First-principles data

Y2AuAg3 (P4mm)
functional: PBEsol
average DOS within approximately ±0.2 eV of the Fermi level: 0.395 states/eV per atom

CaRu2CP (Cmcm)
functional: r2SCAN
average DOS within approximately ±0.2 eV of the Fermi level: 0.416 states/eV per atom

ZrRhCuIn(1 1 0) surface (F-43m), d_slab = 9.1 Å
functional: r2SCAN
average nearest-neighbor distance: 2.687 angstrom
geometric slab thickness excluding atomic radii: 7.079 angstrom
shortest interatomic contact: 2.613 angstrom

InSiTe3 (P-31m), sheet, 2 layers
functional: r2SCAN+D3(BJ)
directional harmonic mean hole mass ⟨1/mh*⟩⁻¹: 0.325 m0

NbSn5 (Pmma), Ta substituting for Nb, 1 in 4
functional: PBEsol
average DOS within approximately ±0.4 eV of the Fermi level: 0.481 states/eV per atom

Nb2CuAl3 (P6_3/mmc)
functional: r2SCAN+rVV10
formation energy: -0.48 eV/atom

PtTe2 (P6_3mc), 2D sheet, thickness of 3 layers
functional: LDA
average DOS within approximately ±0.2 eV of the Fermi level: 0.289 states/eV per atom

Ti6Ag3Au5 (Amm2)
functional: r2SCAN
remark: doubtful: the cells may be in different spin or electronic states, so their differences needn't come from the stated change
spin polarization near the Fermi level: 13.42 %
maximum local spin moment: 0.726 μB
enthalpy of mixing ΔH_mix from the I4/mmm end members Ti3Au4 and Ti3Ag4: -11.53 meV per atom

ordered CsRbTe0.25Se0.75 (I4mm)
functional: PBEsol
Hill-averaged shear modulus GH: 5.83 GPa
modulus of elasticity (Hill average): 15.35 GPa
Γ-point frequency of the computational cell's topmost phonon branch: 100.9 cm-1
enthalpy of mixing ΔH_mix from the P4/nmm end members CsRbTe and CsRbSe: 4.596 meV per atom
Poisson's ratio (Hill): 0.316
longitudinal sound velocity vl (polycrystalline): 2.432 km/s

TaWO4(1 0 0) surface (Pmn2_1), d_slab = 5.5 Å
functional: HSE12s+SOC
electron affinity: 3.55 eV

Ba2AuCu (Fm-3m)
functional: r2SCAN
cell volume per atom: 30.9 A^3/atom

ordered Ga0.5Al0.5As0.25Sb0.75 (Pmm2)
functional: r2SCAN
a-axis length: 4.271 angstrom
b: 8.543 angstrom
unit-cell parameter c: 6.027 angstrom

TaNi4Al5(1 0 1) surface (P4/mmm), d_slab = 11.2 Å
functional: HISS+SOC
E_vac − EF: 4.40 eV

Mg2Tl (P-62m), (10-10) surface, 14.1 Å film
functional: PBEsol
E_vac − EF: 3.87 eV

Ca2VO4, (010) film, about 14 Å thick (on the ordered crystal's own axes)
functional: BEEF-vdW
electron affinity: 2.35 eV

K3F2Br(1 0 0) surface (Immm), d_slab = 10.7 Å
functional: LDA
IP: 5.09 eV

Sc4InGaN2 (P-6m2)
functional: r2SCAN
average DOS within approximately ±0.2 eV of the Fermi level: 0.500 states/eV per atom

Hf3Zr4N7 (R3)
functional: r2SCAN
a-axis length: 8.530 angstrom
unit-cell parameter c: 7.905 angstrom

NbTa8 (I4/mmm)
functional: MACE-MPA-0 (machine-learned potential)
C44: 31.86 GPa
Γ-point frequency of the computational cell's topmost phonon branch: 160.4 cm-1
Poisson's ratio (Hill): 0.423
longitudinal sound velocity vl (polycrystalline): 3.918 km/s
speed of sound (shear waves, polycrystal): 1.431 km/s
elastic-constant Debye temperature TD: 183.6 K

CaNi2P2O8 (R-3)
functional: PBEsol+DMFT
maximum long-time d-shell magnetic moment in the paramagnetic phase: 1.874 μB
largest instantaneous d-electron local moment: 1.907 μB

KMnTe2 (I-4m2), (100) surface, 6.4 Å film
functional: HSE06
remark: doubtful
spin polarization near the Fermi level: 100 %

Co4Ga3Ge (P4/mmm), (110) surface, 6.0 Å film
functional: PBEsol
average nearest-neighbor distance: 2.408 angstrom
geometric slab thickness excluding atomic radii: 4.475 angstrom
shortest interatomic contact: 2.322 angstrom

Y5Ni2Sn (Fmmm), neutral Sn vacancy, 32-atom cell
functional: r2SCAN
average outward displacement of the defect's nearest neighbors: 0.024 angstrom
greatest distance moved by any host atom: 0.118 angstrom

CaHgBr2 (R-3m)
functional: rev-vdW-DF2
remark: doubtful: it includes the strain energy of another functional's geometry
formation energy: -1.69 eV/atom